Sc2S3 in C2/c, (010) surface, 5.4 Å film by PBEsol → CBM depth below vacuum 3.82 eV
Pb<sub>4</sub>CdS<sub>5</sub> in #71, (010) surface plane, 11.7 Å thick layer by vdW-DF3-opt1 → CBM depth below vacuum 3.43 eV
Hg<sub>2</sub>Zn<sub>2</sub>SeTe<sub>3</sub> in #156, (11-20) surface plane, 10.9 Å thick layer by r2SCAN → CBM depth below vacuum 4.23 eV
MgCd<sub>2</sub>S<sub>2</sub>Se in #44, (100) surface plane, 6.2 Å thick layer by HSE06 → CBM depth below vacuum 3.56 eV
YWN<sub>3</sub> in #63, (001) surface plane, 12.0 Å thick layer by WC → CBM depth below vacuum 4.73 eV
KAuCl2 in C2/m, #12, (100) surface plane, slab thickness = 4.1 Å by r2SCAN → CBM depth below vacuum 2.03 eV
HgZnSSe in #160, (11-20) surface plane, 6.0 Å thick layer by HSE06 → CBM depth below vacuum 3.96 eV
ScTaCo2Bi2 in Pmn21, (010) surface, 8.6 Å film by r2SCAN → CBM depth below vacuum 4.06 eV
LiTlCl<sub>4</sub> in #12, two-dimensional (2D) nanosheet, 2-layer by optB86b-vdW → CBM depth below vacuum 5.82 eV
Mg<sub>2</sub>CdZnO<sub>4</sub> in #121, (100) surface plane, 4.7 Å thick layer by r2SCAN → CBM depth below vacuum 5.74 eV
HfZrS<sub>2</sub>Se<sub>2</sub> in #8, two-dimensional (2D) nanosheet, 3-layer by rVV10 → CBM depth below vacuum 5.26 eV
CaCuSb in #194, (11-20) surface plane, 8.8 Å thick layer by HSE03+SOC → CBM depth below vacuum 2.95 eV
Sr<sub>4</sub>PbS<sub>5</sub> in #87, (110) surface plane, 20.0 Å thick layer by r2SCAN → CBM depth below vacuum 1.30 eV
RaPo in Fm-3m, (110) surface, 12.9 Å film by HSE06 → CBM depth below vacuum 2.59 eV
InAl2Sb3 in C2, (100) surface, 6.7 Å film by PBEsol+D3 → CBM depth below vacuum 4.56 eV
Ga3Al2P4Sb in R3m, (11-20) surface, 3.9 Å film by SCAN+rVV10 → CBM depth below vacuum 3.69 eV